Crystal & Symmetry & Functional & Result \\
\hline
monoclinic SmPrNa$_{2}$Se$_{4}$ & P2/m & r2SCAN+rVV10 & Sm–Se nearest-neighbor distance 2.93 Å; Pr–Se nearest-neighbor distance 2.97 Å; Na–Se nearest-neighbor distance 3.01 Å \\
La2Ni4SnSb3 & P-4m2 & r2SCAN & Ni–Sb nearest-neighbor distance 2.53 Å; Ni–Sn nearest-neighbor distance 2.56 Å; La–Ni nearest-neighbor distance 3.29 Å \\
hexagonal Pt$_{2}$PdMg$_{3}$Sc$_{3}$ & P-62m & r2SCAN & Mg–Pd nearest-neighbor distance 2.63 Å; Mg–Pt nearest-neighbor distance 2.73 Å; Sc–Pt nearest-neighbor distance 2.88 Å \\
monoclinic YbSr$_{3}$I$_{8}$ & Cm & r2SCAN+rVV10 & Yb–I nearest-neighbor distance 3.08 Å; Sr–I nearest-neighbor distance 3.22 Å \\
cubic Fr$_{2}$NaCmBr$_{6}$ & Fm-3m & r2SCAN+rVV10 & minimum Cm–Br interatomic distance 2.83 Å; Na–Br nearest-neighbor distance 2.85 Å; Fr–Br nearest-neighbor distance 4.02 Å \\
orthorhombic ThSm$_{2}$S$_{5}$ & Pnma & r2SCAN & Th–S nearest-neighbor distance 2.72 Å; Sm–S nearest-neighbor distance 2.84 Å \\
Tl2PO3 & Pbca & r2SCAN & P–O nearest-neighbor distance 1.53 Å; Tl–O nearest-neighbor distance 2.51 Å \\
triclinic C$_{34}$H$_{22}$N$_{6}$O$_{14}$Zn$_{4}$ & P-1 & r2SCAN+rVV10 & O–H nearest-neighbor distance 0.98 Å; C–H nearest-neighbor distance 1.08 Å; C–O nearest-neighbor distance 1.24 Å; C–N nearest-neighbor distance 1.31 Å; shortest C–C bond length 1.38 Å; Zn–O nearest-neighbor distance 1.97 Å \\
trigonal Cu$_{2}$HfScGe$_{2}$ & P3m1 & r2SCAN & Cu–Ge nearest-neighbor distance 2.44 Å; Hf–Cu nearest-neighbor distance 2.69 Å; Sc–Cu nearest-neighbor distance 2.73 Å \\
BaBi2Nb2O9 & Cmc21 & r2SCAN & Nb–O nearest-neighbor distance 1.87 Å; Bi–O nearest-neighbor distance 2.15 Å; Ba–O nearest-neighbor distance 2.76 Å \\
tetragonal Au$_{3}$CoY$_{4}$ & P4/mmm & r2SCAN & Y–Co nearest-neighbor distance 3.00 Å; Y–Au nearest-neighbor distance 3.09 Å \\
tetragonal HgMnSe$_{4}$C$_{4}$N$_{4}$ & I-4 & r2SCAN & C–N nearest-neighbor distance 1.17 Å; C–Se nearest-neighbor distance 1.79 Å; Mn–N nearest-neighbor distance 2.03 Å; Hg–Se nearest-neighbor distance 2.71 Å \\
SrReO3 & C2/m & r2SCAN & Re–O nearest-neighbor distance 1.84 Å; Sr–O nearest-neighbor distance 2.58 Å \\
cubic praseodymium aluminate & - & r2SCAN & Al–O nearest-neighbor distance 1.88 Å; Pr–O nearest-neighbor distance 2.66 Å \\
orthorhombic Al$_{2}$Mg$_{5}$Ba & Immm & r2SCAN & Mg–Al nearest-neighbor distance 2.78 Å; Ba–Al nearest-neighbor distance 3.56 Å \\
hexagonal Fe$_{3}$LaSi$_{2}$ & P6$_{3}$/mmc & r2SCAN & Fe–Si nearest-neighbor distance 2.35 Å; shortest Fe–Fe bond length 2.49 Å; La–Si nearest-neighbor distance 3.14 Å \\